## the gas-phase ligand exchange Mo(N(CH3)2)4 + AlCl3 → Mo(N(CH3)2)3Cl + Al(N(CH3)2)Cl2
collision theory for hard spheres 5 Å across results
remark: not checked against measurements; no saddle was found, and the real rate may be far lower; one step's saddle wasn't found in DFT; the pair may be trapped as a complex
upper bound on log10(k∞/cm³ molecule⁻¹ s⁻¹) at 100 °C: -9.6
upper bound on log10(k∞/cm³ molecule⁻¹ s⁻¹) at 200 °C: -9.6
upper bound on log10(k∞/cm³ molecule⁻¹ s⁻¹) at 300 °C: -9.5
upper bound on log10(k∞/cm³ molecule⁻¹ s⁻¹) at 400 °C: -9.5

## a-In-Zn-O (cation ratio In:Zn = 1:1), O atom (of a hydroxyl; neighbours In at 2.26 Å (which has 5 O), In at 2.27 Å (6 O), In at 2.37 Å (6 O); H at 0.978 Å; 0.98 Å from the defect) at interstitial H (charge +1; as a hydroxyl; nearest metals In at 2.6 Å, In at 2.7 Å, In at 2.7 Å, In at 2.8 Å and In at 2.9 Å)
r2SCAN ΔSCF results
remark: a learned potential made the glass; without the cell's charged background, about 0.2 eV higher per unit of positive charge
O 1s core-level binding energy shift relative to the O average in the defect-free film: 1.98 eV

## amorphous In-Ga-Zn oxide (In:Ga:Zn = 1:3:6), O atom (bonded to 1 Ga and 3 Zn at 1.83 to 2.40 Å), defect-free, quenched sample 5
HSE06 on r2SCAN geometries results
remark: such values missed their lab check; a learned potential made the glass
¹⁷O quadrupole coupling constant (C_Q): 3.35 MHz

## loss of one H atom from adsorbed CH3CH(CH2)NCHCNC(CH3)CH3 to the Co/Si-terminated CoSi2(110) surface, leaving CH3CH(CH)NCHCNC(CH3)CH3* and H*
RPBE//rev-vdW-DF2 results
remark: not checked against measurements
reaction energy E_rxn, non-interacting separate adsorbates: 0.17 eV